Simulation summary

crystal	symmetry	case	theory	remark	E_MCA (positive: easy axis, negative: easy plane) [meV/atom]	volumetric magnetocrystalline anisotropy K_mc (positive for easy axis, negative for easy plane) [MJ/m³]
tetragonal Co4CuPt5	P4/mmm, tetragonal	+1% isotropic strain within the (001) plane	GGA-PBEsol	doubtful	0.358	4.379
Ni3Pt	P63/mmc	-	LDA	doubtful	-0.077	-1.087
tetragonal CoFePd6	P4/mmm, tetragonal	-	GGA-PBEsol	doubtful	-0.046	-0.527
MnCu3Te4	P-42m	on the lattice of MnFe3Te4	GGA-PBEsol	doubtful	0.014	0.099
rhombohedral Fe3Ta2V	R-3m, rhombohedral	+4.5% biaxial strain parallel to (0001), zero out-of-plane strain	GGA-PBEsol	doubtful	0.312	3.558
tetragonal BiCuFe	P4/nmm, tetragonal	under uniaxial strain of +0.8% in the [001] direction	LDA	doubtful	-0.353	-3.488
orthorhombic CoMnPtTi	Pmmm, orthorhombic	-	GGA-PBEsol	doubtful	0.068	0.838
tetragonal CaCoSb2	P4/nmm, tetragonal	2 GPa	LDA	doubtful: differences from other cells or methods may come from unequal k-meshes, smearings or other settings	0.009	0.068